First-principles data

Compound & Space group & Case & expt. & Theory & Remark & Result \\
\hline
trigonal NiRu$_2$ & P$\bar{3}$m1 & - & - & PBEsol & - & elastic Debye temperature 508.5 K \\
hexagonal TaSi$_2$C$_3$ & P6$_3$mc & - & - & r2SCAN & - & density 6.504 g/cm³; mean distance to the nearest neighbour 1.931 Å; lattice constant a 3.160 Å; lattice constant c 16.13 Å; mean distance from the Ta site to its 4 nearest neighbours 2.070 Å \\
cubic MgScCu$_2$ & Fm$\bar{3}$m & - & - & r2SCAN & without LO-TO splitting & highest zone-center phonon frequency 279 cm-1 \\
monoclinic ScCo$_2$Cd & C2/m & - & - & r2SCAN & - & volume 15.2 Å³/atom \\
monoclinic Zn$_7$SeS$_5$Te & Cm & - & - & PBEsol & - & hole mass (harmonic mean over directions) 0.352 m_e; shear modulus (Hill average) 31.91 GPa; Young's modulus (Hill average) 83.26 GPa; highest zone-centre vibration of the computed cell 329.4 cm⁻¹; energy of mixing from Zn7Se6Te and Zn7S6Te in the Imm2 structure 1.925 meV/atom; Poisson's ratio (Hill average) 0.305 \\
orthorhombic TiNbAl$_4$ & Amm2 & - & - & PBEsol & - & formation energy -0.40 eV/atom \\
fluorite-type SrCl2 & Fm-3m & - & band gap 7.5 eV & HSE06+D3 & - & calculated smallest direct gap 6.831 eV \\
HgP2 & Pna21 & +0.75% uniaxial strain along [001] & - & r2SCAN & - & lowest optical phonon at the zone centre (negative if imaginary) 41.43 cm⁻¹; mean electronic relative permittivity 11.65; long-wavelength refractive index (mean over directions) 3.413 \\